Calculated properties

Within DFT (PBEsol), LuO$_3$Sc (P3m1) is found to have a hole mass (harmonic mean over directions) of 0.853 m_e. HgNa$_2$O$_2$ (I4/mmm) ((001)-plane biaxial strain: +1.6%) was studied in GLLB-SC (remark: doubtful), where its hole mass (harmonic mean over directions) equals 3.479 m_e.